First-principles data

With PBE+D3, we obtain for the (11-20) surface of wurtzite GaAs in P63mc (10.0 Å film) an E_vac − E_VBM of 4.94 eV. Measurements on GaAs (F-43m) find an ionisation energy of 5.4 eV. With GGA-PBE, we obtain for the (11-20) face of Mg1 O2 Zn1 in R-3m (6.0 Å slab) (remark: doubtful: it includes the strain energy of another functional's geometry) a surface energy per unit area of 1.92 J/m². Calculations on the (11-20) face of C3 Hf1 Nb1 Ta1 in P3m1 (9.5 Å slab) with GGA-PBE yield a density of states N(E) averaged over approximately E_F ± 0.2 eV of 0.338 states/eV per atom. Calculations on V_{Cl}⁰ in novgorodovaite (CaCH₂O₃Cl) (supercell of 32 atoms) with GGA-PBE yield a calculated largest eigenvalue gap in the neighborhood of the Fermi level of 3.439 eV and a calculated energy gap between occupied and unoccupied states of 0.000 eV.